Simulation summary

When an O atom (bonded to 1 In, 1 Ga and 1 Zn; to 2 In, 1 Ga and 1 Zn without the defect; 3.82 Å from the defect) at an O vacancy (charge +2; the missing O was bonded to 3 In and 1 Ga; nearest metals In at 2.0 Å, Ga at 2.2 Å, In at 2.4 Å, In at 2.8 Å and Zn at 3.5 Å) in low-density amorphous InGaZnO<sub>4</sub> (4.75 g/cm³) is calculated with r²SCAN (remark: such values missed their lab check; a learned potential made the glass), the ¹⁷O quadrupole coupling C_Q (eQV_zz/h) is 4.55 MHz and the asymmetry parameter of the nuclear quadrupole interaction is 0.47.